We ran r2SCAN on Ba3Ca3Ag4 [Amm2] and found that its d_NN(Ag–Ag) is 2.86 Å, its first-neighbor distance r(Ca–Ag) is 3.21 Å and its first-neighbor distance r(Ba–Ag) is 3.48 Å.
We ran r2SCAN on CeNbN3 [P2_1/m, monoclinic] and found that its first-neighbor distance r(Nb–N) is 1.88 Å and its first-neighbor distance r(Ce–N) is 2.25 Å.
When Mg30FeCrO32 [Pmmm, orthorhombic] is calculated with r2SCAN+U, the first-neighbor distance r(Mg–O) is 2.00 Å, the first-neighbor distance r(Cr–O) is 2.07 Å and the first-neighbor distance r(Fe–O) is 2.08 Å.
When Mg4RhGa [I4/mcm, tetragonal] is calculated with r2SCAN, the first-neighbor distance r(Mg–Rh) is 2.70 Å and the first-neighbor distance r(Rh–Ga) is 2.72 Å.
We ran r2SCAN on LaNbO4 [I4_1/a, tetragonal] and found that its first-neighbor distance r(Nb–O) is 1.87 Å and its first-neighbor distance r(La–O) is 2.51 Å.
When K3CuH4 [Pmmn, orthorhombic] is calculated with r2SCAN, the first-neighbor distance r(Cu–H) is 1.63 Å and the first-neighbor distance r(K–H) is 2.74 Å.
When SrPd5P3 [Cmcm, orthorhombic] is calculated with r2SCAN, the first-neighbor distance r(Pd–P) is 2.27 Å and the first-neighbor distance r(Sr–P) is 3.29 Å.
When La2Ni3P [Fmmm, orthorhombic] is calculated with r2SCAN, the first-neighbor distance r(Ni–P) is 2.26 Å and the first-neighbor distance r(La–Ni) is 3.07 Å.
When Sn6As2Te3S [C2/m, monoclinic] is calculated with r2SCAN+rVV10, the first-neighbor distance r(Sn–As) is 2.88 Å, the first-neighbor distance r(Sn–S) is 2.90 Å and the first-neighbor distance r(Sn–Te) is 3.08 Å.
We ran r2SCAN on Co2PdSi2 [P4/mbm, tetragonal] and found that its first-neighbor distance r(Co–Si) is 2.34 Å and its first-neighbor distance r(Pd–Si) is 2.52 Å.
We ran r2SCAN+rVV10 on Ga2TaNb2S6 [R32, rhombohedral] and found that its first-neighbor distance r(Nb–S) is 2.48 Å, its first-neighbor distance r(Ta–S) is 2.48 Å and its first-neighbor distance r(Ga–S) is 2.63 Å.
When BaPuPt2As2 [P-3m1, trigonal] is calculated with r2SCAN, the first-neighbor distance r(Pt–As) is 2.50 Å, the first-neighbor distance r(Pu–Pt) is 3.13 Å and the first-neighbor distance r(Ba–As) is 3.45 Å.
We ran r2SCAN+rVV10 on C8H10Cl2N6Zn [C2/c, monoclinic] and found that its first-neighbor distance r(N–H) is 1.01 Å, its first-neighbor distance r(C–H) is 1.08 Å, its first-neighbor distance r(C–N) is 1.32 Å, its first-neighbor distance r(Zn–N) is 2.02 Å and its first-neighbor distance r(Zn–Cl) is 2.24 Å.
We ran r2SCAN on Ba7Pd(BO3)6 [R-3] and found that its first-neighbor distance r(B–O) is 1.36 Å, its first-neighbor distance r(Pd–O) is 2.05 Å and its first-neighbor distance r(Ba–O) is 2.64 Å.
We ran r2SCAN on Na2AgYF6 [P2_1/c, monoclinic] and found that its first-neighbor distance r(Y–F) is 2.17 Å, its first-neighbor distance r(Ag–F) is 2.22 Å and its first-neighbor distance r(Na–F) is 2.25 Å.
When MgPtZn [Imma] is calculated with r2SCAN, the d_NN(Zn–Zn) is 2.48 Å, the first-neighbor distance r(Pt–Zn) is 2.56 Å and the first-neighbor distance r(Mg–Pt) is 2.92 Å.
When TiFeAs [P4/nmm, tetragonal] is calculated with r2SCAN, the first-neighbor distance r(Fe–As) is 2.50 Å and the first-neighbor distance r(Ti–As) is 2.58 Å.
When BaLa2VN4 [Cmcm] is calculated with r2SCAN, the first-neighbor distance r(V–N) is 1.77 Å, the first-neighbor distance r(La–N) is 2.50 Å and the first-neighbor distance r(Ba–N) is 3.01 Å.
We ran r2SCAN+rVV10 on La2Ni2Te [P-6m2, hexagonal] and found that its d_NN(Ni–Ni) is 2.40 Å, its first-neighbor distance r(La–Ni) is 3.06 Å and its first-neighbor distance r(La–Te) is 3.31 Å.
When Y2CoRh [Amm2, orthorhombic] is calculated with r2SCAN, the first-neighbor distance r(Co–Rh) is 2.53 Å, the first-neighbor distance r(Y–Rh) is 2.87 Å and the first-neighbor distance r(Y–Co) is 2.91 Å.
We ran r2SCAN on CsCuZnF6 [P312, trigonal] and found that its first-neighbor distance r(Cu–F) is 1.90 Å, its first-neighbor distance r(Zn–F) is 2.03 Å and its first-neighbor distance r(Cs–F) is 2.97 Å.
We ran r2SCAN on La3Ag2Zn [P4/mmm, tetragonal] and found that its first-neighbor distance r(La–Zn) is 3.23 Å and its first-neighbor distance r(La–Ag) is 3.31 Å.
We ran r2SCAN+rVV10 on AsP [P2_1/m, monoclinic] and found that its d_NN(P–P) is 2.28 Å and its first-neighbor distance r(As–P) is 2.37 Å.
When KBa2Zn3F12 [R-3m, rhombohedral] is calculated with r2SCAN, the first-neighbor distance r(Zn–F) is 1.94 Å, the first-neighbor distance r(Ba–F) is 2.51 Å and the first-neighbor distance r(K–F) is 2.68 Å.
When In3Ta3O6(BO3)2 [P-62m, hexagonal] is calculated with r2SCAN, the first-neighbor distance r(B–O) is 1.37 Å, the first-neighbor distance r(Ta–O) is 1.96 Å and the first-neighbor distance r(In–O) is 2.74 Å.
When Lu3Ir [Pnma, orthorhombic] is calculated with r2SCAN, the first-neighbor distance r(Lu–Ir) is 2.69 Å.
When Zr2Ag3Au2 [Cmmm] is calculated with r2SCAN, the d_NN(Ag–Ag) is 2.74 Å, the d_NN(Au–Au) is 2.76 Å and the first-neighbor distance r(Zr–Au) is 2.91 Å.
When Ti5Rh [P4/mmm] is calculated with r2SCAN, the first-neighbor distance r(Ti–Rh) is 2.67 Å and the d_NN(Ti–Ti) is 2.80 Å.
When Ca3Bi2O [Cmcm] is calculated with r2SCAN+rVV10, the first-neighbor distance r(Ca–O) is 2.16 Å and the first-neighbor distance r(Ca–Bi) is 3.31 Å.
We ran r2SCAN on TaAuAl [P4/nmm, tetragonal] and found that its first-neighbor distance r(Au–Al) is 2.70 Å and its d_NN(Ta–Ta) is 2.72 Å.
When C10H7NS [P-1, triclinic] is calculated with r2SCAN+rVV10, the first-neighbor distance r(C–H) is 1.08 Å, the first-neighbor distance r(C–N) is 1.16 Å, the d_NN(C–C) is 1.38 Å and the first-neighbor distance r(C–S) is 1.73 Å.
When Ca5AgCl12 [C2/m, monoclinic] is calculated with r2SCAN+rVV10, the first-neighbor distance r(Ag–Cl) is 2.52 Å and the first-neighbor distance r(Ca–Cl) is 2.68 Å.